DFT results

## Ta4NbV3C8 [Pmm2], boron-for-carbon substitution (B_C) (site 4 of 6), 1 in 16
DFT-HSE06 results
substitution energy E_sub: 0.10 eV

## NbCuIn2 [P4/mmm], Mo substituting for Nb, 1 in 8
DFT-PBEsol results
substitution energy E_sub: 1.09 eV

## KInS [Cmcm], selenium-for-sulfur substitution (Se_S), 1 in 12
r2SCAN+D3(BJ)-ATM results
substitution energy E_sub: 0.27 eV

## Ba3Mg2Al7 [R-3m], silicon-for-aluminum substitution (Si_Al) (6-fold site), 1 in 28
r2SCAN+SOC results
remark: doubtful
substitution energy E_sub: 0.07 eV

## Y2PtZn3 [Pmm2], Al substituting for Zn (next to 2 Pt and 1 Zn), 1 in 24
DFT-r2SCAN results
substitution energy E_sub: -0.24 eV

## C15 TiCo2 [Fd-3m], Pb substituting for Co, 1 in 16
DFT-r2SCAN results
remark: doubtful: the cells may be in different spin or electronic states, so their differences needn't come from the stated change
substitution energy E_sub: -0.16 eV

## HgCdSTe [R3m], nitrogen-for-sulfur substitution (N_S), 1 in 7
PET-OMAD-S (machine-learned potential) results
substitution energy E_sub: 3.08 eV

## Sn2TiO4 [P4_2/mbc], lutetium-for-titanium substitution (Lu_Ti), 1 in 4
BLYP results
remark: doubtful: it includes the strain energy of another functional's geometry
substitution energy E_sub: 0.36 eV

## Y2BiO2 [I4/mmm], hafnium-for-bismuth substitution (Hf_Bi), 1 in 5
DFT-r2SCAN results
substitution energy E_sub: 2.84 eV

## tetragonal lead titanate [P4mm], selenium-for-titanium substitution (Se_Ti), 1 in 8
DFT-r2SCAN results
substitution energy E_sub: 8.51 eV

## wolframite-type scandium tantalate, bromine-for-oxygen substitution (Br_O) (next to 2 Sc and 1 Ta), 1 in 16
DFT-HSE06 results
substitution energy E_sub: 6.36 eV

## In5GaSb6 [Pmm2], tin-for-indium substitution (Sn_In) (site 1 of 3), 1 in 20
DFT-PBEsol results
remark: doubtful
substitution energy E_sub: 0.39 eV